Simulation summary

Sn2Ge2Se3Te [Pm]
functional: rev-vdW-DF2
formation energy: -0.3 eV per atom

HfSnS2Se2 [Pm], sheet, 1 layer
functional: optB88-vdW
formation energy: -0.9 eV per atom

Sn4Ge2HfSiO16 [Fmmm]
functional: PBEsol
remark: doubtful: it includes the strain energy of another functional's geometry
formation energy: -2.0 eV per atom

TiHfNbC3 [P3m1]
functional: SCAN
remark: doubtful: it includes the strain energy of another functional's geometry
formation energy: -0.9 eV per atom